Simulation summary

diamond-cubic Ge (Fd-3m), interstitial Zn, net spin 0 μB at charge +2 and 1 μB at charge +1 by DFT-r2SCAN (remark: one charge would lose its carrier to a band; such values missed their lab check) → E_rel (q = +2, from the q = +1 geometry) 0.01 eV, HR factor, q = +2, starting at the q = +1 geometry 0.67, effective phonon energy ħΩ in charge state +2, along the +2/+1 configuration coordinate 19 meV, E_rel (q = +1, from the q = +2 geometry) 0.01 eV, HR factor, q = +1, starting at the q = +2 geometry 0.66, effective phonon energy ħΩ in charge state +1, along the +2/+1 configuration coordinate 19 meV